Calculated properties

formula & space group & system & theory & quadrupole coupling eQVzz/h of ⁷⁵As [MHz] & net spin on the atom (in its Voronoi cell) [electrons] \\
\hline
zinc-blende GaAs & F-43m & N on As's site next to a vacancy of Ga, charge -2, spin 1/2, about C1 symmetry, nucleus: As with 4 Ga at 2.45 to 2.50 Å, 7.71 Å from the atom with the most spin & DD-PBE0 on HSE06 geometries & 12.5 & 0.036 \\
low quartz (SiO$_{2}$) & - & arsenic–vacancy complex ($\mathrm{As_{Si}}$–$\mathrm{V_{Si}}$), charge 0, spin 1/2, about C1 symmetry, nucleus: As with 4 O at 1.60 to 1.73 Å, part of the defect, 3.85 Å from the atom with the most spin & PBEsol on HSE06 geometries & -109 & 0.000 \\